Task: estimate the SOGGA result for a Sn4Cu2Ag(10-11) slab (space group R-3m) (7.4 Å film) (remark: doubtful: it includes the strain energy of another functional's geometry).
Answer: surface energy σ 0.7 J m-2

Task: estimate the r2SCAN+D3(BJ)-ATM result for the (100) surface of Cu2HfS3 (space group P21/m) (6.0 Å film).
Answer: surface energy σ 0.5 J m-2

Q: What does SevenNet-l3i5 (machine-learned potential) give for the (110) surface of NpSb2 (space group Cmce) (8.6 Å film)?
A: The surface energy σ is 0.5 J m-2.

Q: What does DFT (PBEsol) give for a V5Ti(1 0 0) slab (space group Cmmm) (8.6 Å film)?
A: The surface energy σ is 2.5 J m-2.

Q: What does PET-MAD-S 1.6 (machine-learned potential) give for a Hf5Te4(1 1 0) slab (space group I4/m) (22.5 Å film)?
A: The surface energy σ is 0.5 J m-2.

Q: What does PET-OMat-S (machine-learned potential) give for a GaIr2TiLa(1 0 0) slab (space group I-4m2) (6.1 Å film)?
A: The surface energy σ is 1.3 J m-2.

Task: estimate the DFT (PBEsol) result for a Ga4HgP4Se(11-20) slab (space group R3m) (3.9 Å film).
Answer: surface energy σ 0.5 J m-2

Task: estimate the SevenNet-0 (machine-learned potential) result for an AlFe2W(1 1 0) slab (space group P4/mmm) (8.1 Å film).
Answer: surface energy σ 2.0 J m-2

Q: What does HISS+SOC give for the (11-20) surface of MgZn3Se3Te (space group R3m) (10.3 Å film) (remark: doubtful: it includes the strain energy of another functional's geometry)?
A: The surface energy σ is 0.4 J m-2.

Task: estimate the vdW-DF-cx result for an Al3AuIr2Zr3(10-10) slab (space group P-62m) (18.9 Å film) (remark: doubtful: it includes the strain energy of another functional's geometry).
Answer: surface energy σ 2.5 J m-2

Task: estimate the PET-MAD-S 1.6 (machine-learned potential) result for the (100) surface of Ta2Rh3 (space group Fdd2) (9.4 Å film).
Answer: surface energy σ 2.4 J m-2

Task: estimate the HISS result for a GaWSrO5(1 1 0) slab (space group C2/c) (10.3 Å film) (remark: doubtful: it includes the strain energy of another functional's geometry).
Answer: surface energy σ 0.8 J m-2

Task: estimate the DFT (PBEsol) result for a Zn4HgTe5(1 0 0) slab (space group Imm2) (8.7 Å film).
Answer: surface energy σ 0.3 J m-2

Task: estimate the DFT (PBEsol) result for a PtB(10-10) slab (space group P-3m1) (15.9 Å film).
Answer: surface energy σ 1.8 J m-2

Q: What does MS0 give for the (110) surface of Ba2CaTeO6 (space group Fm-3m) (5.9 Å film) (remark: doubtful: it includes the strain energy of another functional's geometry)?
A: The surface energy σ is 1.2 J m-2.

Q: What does HSE06 hybrid DFT give for a KCsS(1 0 0) slab (space group P4/nmm) (12.6 Å film)?
A: The surface energy σ is 0.2 J m-2.

Q: What does DFT (PBEsol) give for the (010) surface of Cs2CdAsH (space group P21/m) (6.7 Å film)?
A: The surface energy σ is 0.3 J m-2.

Q: What does DFT (PBEsol) give for an Al4Cu3(11-20) slab (space group R3m) (6.8 Å film)?
A: The surface energy σ is 1.3 J m-2.

Q: What does r2SCAN meta-GGA give for the (110) surface of Y4ZnAl3 (space group P4/mmm) (5.0 Å film)?
A: The surface energy σ is 1.1 J m-2.

Q: What does r2SCAN meta-GGA give for a CuSrO2(1 0 0) slab (space group Cmcm) (7.2 Å film)?
A: The surface energy σ is 1.0 J m-2.

Q: What does DFT (PBEsol) give for the (110) surface of MnRu2As (space group Fm-3m) (8.4 Å film)?
A: The surface energy σ is 1.6 J m-2.

Task: estimate the r2SCAN meta-GGA result for the (100) surface of FePt2Ni (space group I-4m2) (9.3 Å film).
Answer: surface energy σ 2.2 J m-2

Task: estimate the DFT (PBEsol) result for a Bi3CuO6(1 1 0) slab (space group P2/m) (9.5 Å film).
Answer: surface energy σ 0.5 J m-2

Task: estimate the SOGGA result for a Cu4Pd5W(1 1 0) slab (space group P4/mmm) (7.9 Å film) (remark: doubtful: it includes the strain energy of another functional's geometry).
Answer: surface energy σ 2.2 J m-2

Q: What does PBEsol+SOC give for the (110) surface of FeCo4Al3 (space group P4/mmm) (4.0 Å film)?
A: The surface energy σ is 2.5 J m-2.

Q: What does DFT (PBEsol) give for a MoWTi2C4(0 1 0) slab (space group C2/m) (7.6 Å film)?
A: The surface energy σ is 3.4 J m-2.

Task: estimate the DFT (PBEsol) result for a GaCu2La2(1 0 0) slab (space group Immm) (8.6 Å film).
Answer: surface energy σ 1.1 J m-2

Task: estimate the HISS result for a FeTi4(1 0 0) slab (space group I4/m) (14.1 Å film) (remark: doubtful: it includes the strain energy of another functional's geometry).
Answer: surface energy σ 2.9 J m-2

Task: estimate the DFT (PBEsol) result for a Zn2Cd3SSe4(11-20) slab (space group R3m) (4.1 Å film).
Answer: surface energy σ 0.3 J m-2

Q: What does AM05 give for a Cs2GeCl4Br2(1 0 1) slab (space group I4/mmm) (11.9 Å film)?
A: The surface energy σ is 0.1 J m-2.

Task: estimate the HSE06 hybrid DFT result for a L21 Ni2MgSb(1 1 0) slab (6.5 Å film) (remark: doubtful: it includes the strain energy of another functional's geometry).
Answer: surface energy σ 1.0 J m-2

Task: estimate the r2SCAN+SOC result for a Nb2Ta4C5(1 1 0) slab (space group C2/m) (13.5 Å film) (remark: doubtful: it includes the strain energy of another functional's geometry).
Answer: surface energy σ 2.9 J m-2